Simulation summary

Q: What does r2SCAN give for TiMnIrGe (space group F-43m) (remark: doubtful: it includes the strain energy of another functional's geometry)?
A: The formation energy from the elements is -0.52 eV atom⁻¹.

Q: What does r2SCAN give for As1 H4 K4 P3 (space group P1, #1) (remark: doubtful: it includes the strain energy of another functional's geometry)?
A: The formation energy from the elements is -0.38 eV atom⁻¹.

Q: What does MS1 give for Ir3 Mo1 Ta2 (space group Pmc2$_1$, #26) (remark: doubtful: it includes the strain energy of another functional's geometry)?
A: The formation energy from the elements is -0.53 eV atom⁻¹.

Q: What does HSE06+D3(BJ) give for an isolated sheet of Hf2 S10 Sn1 Zr2 (space group C2/m, #12) (number of layers: 1) (remark: doubtful: it includes the strain energy of another functional's geometry)?
A: The formation energy from the elements is -1.47 eV atom⁻¹.

Task: estimate the rVV10 result for Bi1 Br1 Po1 (space group P3m1, #156).
Answer: formation energy from the elements -0.57 eV atom⁻¹

Q: What does PET-OMat-S (machine-learned potential) give for MgY2CoC (space group P4/mmm)?
A: The formation energy from the elements is -0.25 eV atom⁻¹.

Q: What does r2SCAN give for K2Cd3SnP4 (space group Cm)?
A: The formation energy from the elements is -0.37 eV atom⁻¹.

Q: What does r2SCAN give for Al4 Se2 Si1 Sn1 (space group I-4, #82)?
A: The formation energy from the elements is -0.32 eV atom⁻¹.

Q: What does rVV10 give for Al1 B7 N4 P4 (space group Cm, #8)?
A: The formation energy from the elements is -0.37 eV atom⁻¹.

Task: estimate the PBEsol result for Ba1 Cu1 Ga2 (space group Cmcm, #63).
Answer: formation energy from the elements -0.38 eV atom⁻¹

Q: What does r2SCAN give for Cr3 Mn6 Mo1 V2 (space group I4mm, #107) (remark: doubtful: a missing or small moment may come from starting with too little spin, or none)?
A: The formation energy from the elements is 0.23 eV atom⁻¹.

Task: estimate the r2SCAN result for Al2 Fe1 Ta6 (space group P-62m, #189).
Answer: formation energy from the elements -0.15 eV atom⁻¹